According to B2GP-PLYP-D3(BJ)//ωB97X-D3(BJ), the gas-phase dissociative electron attachment e⁻ + WCl5(OMe2) → WCl4(OMe2)⁻ + Cl (remark: not checked against measurements) has an Eth (thermochemical, 0 K) of 1.04 eV.
According to B2GP-PLYP-D3(BJ)//ωB97X-D3(BJ), the gas-phase electron-impact dissociative ionization e + HCN → CH⁺ + N + 2e (parent molecule: hydrogen cyanide) (remark: this method's mean absolute error is over its lab check's limit) has an Eth (thermochemical, 0 K) of 20.39 eV.
According to r²SCAN-D4//ωB97X-D3(BJ), the gas-phase dissociative ionization e⁻ + Nb(NtBu)H2 → Nb(NtBu)H + H⁺ + 2 e⁻ (remark: not checked against measurements) has an Eth (thermochemical, 0 K) of 16.53 eV.
At the PBE0-D3(BJ)//ωB97X-D3(BJ) level, the electron-induced heterolytic cleavage MoCl4 → MoCl3⁺ + Cl⁻ in the gas phase (remark: not checked against measurements) shows an Eth (thermochemical, 0 K) of 8.88 eV.
According to ωB97M-V//ωB97X-D3(BJ), the gas-phase ion-pair formation e⁻ + borazine → H5B3N3⁺ (SMILES [B]1NBNBN1) + H⁻ + e⁻ (remark: not checked against measurements) has an Eth (thermochemical, 0 K) of 10.45 eV.
According to CCSD(T)//ωB97X-D3(BJ), the gas-phase electron-impact dissociative ionization e + MoO2Br2 → MoO2Br⁺ + Br + 2e (remark: not checked against measurements; some of this molecule's thresholds have a large triples correction) has an Eth (thermochemical, 0 K) of 12.73 eV.
According to PBE0-D3(BJ)//ωB97X-D3(BJ), the gas-phase dissociative electron attachment e⁻ + SnH2Me2 → SnHMe2 + H⁻ (remark: not checked against measurements) has an Eth (thermochemical, 0 K) of 2.54 eV.
At the PBE0-D3(BJ)//ωB97X-D3(BJ) level, the gas-phase dissociative electron attachment e⁻ + Sn(NMe2)4 → Sn(NMe2)3⁻ + NMe2 (remark: not checked against measurements) shows an Eth (thermochemical, 0 K) of 0.05 eV.
At the PBE0-D3(BJ)//ωB97X-D3(BJ) level, the gas-phase dissociative ionization e⁻ + Mg(OH)(OEt) → Mg(OEt)⁺ + OH + 2 e⁻ (remark: not checked against measurements) shows an Eth (thermochemical, 0 K) of 11.74 eV.
According to B2GP-PLYP-D3(BJ)//ωB97X-D3(BJ), the electron-induced dipolar dissociation of gaseous Al(CF3)Cl into AlCl⁺ and CF3⁻ (remark: not checked against measurements) has an Eth (thermochemical, 0 K) of 8.73 eV.
According to PBE0-D3(BJ)//ωB97X-D3(BJ), the electron-induced dipolar dissociation of gaseous HfCl2(NH2)2 into HfCl2(NH2)⁺ and NH2⁻ (remark: not checked against measurements) has an Eth (thermochemical, 0 K) of 11.04 eV.
According to PBE0-D3(BJ)//ωB97X-D3(BJ), the gas-phase dissociative electron attachment e⁻ + GeCl4(PMe3) → GeCl3(PMe3)⁻ (as loosely held pieces) + Cl (remark: not checked against measurements) has an Eth (thermochemical, 0 K) of 0.17 eV.
According to ωB97M-V//ωB97X-D3(BJ), the gas-phase dissociative ionization e⁻ + CF3C≡CF → CF3CC + F⁺ + 2 e⁻ (parent molecule: tetrafluoropropyne) has an Eth (thermochemical, 0 K) of 23.25 eV.
At the B2GP-PLYP-D3(BJ)//ωB97X-D3(BJ) level, the gas-phase dissociative electron attachment e⁻ + Ga(dmae) → Ga + dmae⁻ (dmae: 2-dimethylaminoethoxo) (remark: not checked against measurements) shows an Eth (thermochemical, 0 K) of 2.80 eV.
At the r²SCAN-D4//ωB97X-D3(BJ) level, the gas-phase dissociative electron attachment e⁻ + HfCl2(OMe)2 → HfCl2(OMe)⁻ + OCH3 (remark: not checked against measurements) shows an Eth (thermochemical, 0 K) of 4.30 eV.
According to r²SCAN-D4//ωB97X-D3(BJ), the gas-phase dissociative electron attachment e⁻ + TaCl4(NH2) → TaCl3(NH2)⁻ + Cl (remark: not checked against measurements) has an Eth (thermochemical, 0 K) of 2.79 eV.
At the PBE0-D3(BJ)//ωB97X-D3(BJ) level, the gas-phase dissociative electron attachment e⁻ + InMe2(OSiH3) → InMe2 + SiH3O⁻ (remark: not checked against measurements) shows an Eth (thermochemical, 0 K) of 1.06 eV.
At the r²SCAN-D4//ωB97X-D3(BJ) level, dissociative electron capture by gaseous IrOF2 to give IrOF + F⁻ (remark: not checked against measurements) shows an Eth (thermochemical, 0 K) of 0.29 eV.
According to PBE0-D3(BJ)//ωB97X-D3(BJ), the gas-phase dissociative ionization e⁻ + Nb(NtBu)Cl → Nb(NtBu)⁺ + Cl + 2 e⁻ (remark: not checked against measurements) has an Eth (thermochemical, 0 K) of 11.12 eV.
At the PBE0-D3(BJ)//ωB97X-D3(BJ) level, the gas-phase electron-impact dissociative ionization e + CoCl(CO) → Co(CO)⁺ + Cl + 2e (remark: not checked against measurements) shows an Eth (thermochemical, 0 K) of 11.53 eV.
At the ωB97M-V//ωB97X-D3(BJ) level, the electron-induced ion-pair dissociation of gaseous BCl2(OH2) into H2O⁺ and BCl2⁻ (remark: not checked against measurements) shows an Eth (thermochemical, 0 K) of 11.38 eV.
At the r²SCAN-D4//ωB97X-D3(BJ) level, the gas-phase dissociative electron attachment e⁻ + ZrCl2(OMe) → ZrCl(OMe) + Cl⁻ (remark: not checked against measurements; a ground state's spin is unsure) shows an Eth (thermochemical, 0 K) of 1.82 eV.
At the CCSD(T)//ωB97X-D3(BJ) level, the gas-phase EI fragmentation pathway ZrClI + e⁻ → ZrI + Cl⁺ + 2e⁻ (remark: not checked against measurements; a ground state's spin is unsure) shows an Eth (thermochemical, 0 K) of 18.32 eV.
According to PBE0-D3(BJ)//ωB97X-D3(BJ), dissociative electron capture by gaseous AlH2(PH3) to give AlH(PH3) + H⁻ (remark: not checked against measurements) has an Eth (thermochemical, 0 K) of 1.84 eV.